Simulation summary

When silicon replacing titanium (Si$_\text{Ti}$) in tetragonal barium titanate is calculated with hybrid DFT (HSE06) (remark: the perfect host is probably unstable at 0 K), the closest silicon–oxygen distance, charge state +2 is 1.65 Å, the Si off-site displacement, q = +2 is 0.49 Å, the closest silicon–oxygen distance, charge state 0 is 1.65 Å and the Si off-site displacement, q = 0 is 0.45 Å. When silicon replacing oxygen (Si$_\text{O}$) in anatase titanium dioxide [I4$_1$/amd] is calculated with DFT (r2SCAN), the closest silicon–oxygen distance, charge state +6 is 1.69 Å, the Si off-site displacement, q = +6 is 1.86 Å, the closest silicon–oxygen distance, charge state +4 is 1.68 Å and the Si off-site displacement, q = +4 is 1.86 Å. When silicon replacing lead (Si$_\text{Pb}$) in PZT 50/50 (Pb$_2$ZrTiO$_6$) [R3m] (on the 3a site with 9 O neighbours at a mean 2.77 Å) is calculated with DFT (r2SCAN), the closest silicon–oxygen distance, charge state +2 is 1.61 Å, the Si off-site displacement, q = +2 is 1.15 Å, the closest silicon–oxygen distance, charge state 0 is 1.76 Å and the Si off-site displacement, q = 0 is 0.76 Å. We ran hybrid DFT (HSE06) on silicon replacing lanthanum (Si$_\text{La}$) in C-type lanthanum oxide (on the 24d site with 6 O neighbours at a mean 2.45 Å) (remark: this charge state isn't settled) and found that its closest silicon–oxygen distance, charge state +1 is 1.67 Å, its Si off-site displacement, q = +1 is 0.38 Å, its closest silicon–oxygen distance, charge state -1 is 1.75 Å and its Si off-site displacement, q = -1 is 0.75 Å. When a silicon interstitial defect (Si$_\text{i}$) in trigonal yttrium oxyfluoride is calculated with DFT (r2SCAN), the closest silicon–oxygen distance, charge state +2 is 1.72 Å, the closest silicon–oxygen distance, charge state 0 is 1.77 Å and the closest silicon–oxygen distance, charge state -2 is 1.78 Å. When silicon replacing zirconium (Si$_\text{Zr}$) in ordered Hf$_{0.5}$Zr$_{0.5}$O$_2$ [Cmmm] is calculated with DFT (r2SCAN), the closest silicon–oxygen distance, charge state +2 is 1.73 Å, the Si off-site displacement, q = +2 is 0.30 Å, the closest silicon–oxygen distance, charge state +1 is 1.81 Å and the Si off-site displacement, q = +1 is 0.13 Å. When Si on Y's site in cubic Y2O3 [Ia-3] (on the 24d site with 6 O neighbours at a mean 2.28 Å) is calculated with hybrid DFT (HSE06) (remark: this charge state isn't settled), the closest silicon–oxygen distance, charge state +1 is 1.69 Å, the Si off-site displacement, q = +1 is 0.35 Å, the closest silicon–oxygen distance, charge state -2 is 1.72 Å and the Si off-site displacement, q = -2 is 1.10 Å. We ran hybrid DFT (HSE06) on silicon replacing zinc (Si$_\text{Zn}$) in indium gallium zinc oxide (ZnInGaO$_4$) [R3m] and found that its closest silicon–oxygen distance, charge state +2 is 1.66 Å and its Si off-site displacement, q = +2 is 0.07 Å. When interstitial Si in α-Ga2O3 [R-3c] is calculated with DD-RSH-CAM, the closest silicon–oxygen distance, charge state +4 is 1.78 Å, the closest silicon–oxygen distance, charge state +2 is 1.64 Å and the closest silicon–oxygen distance, charge state 0 is 1.78 Å.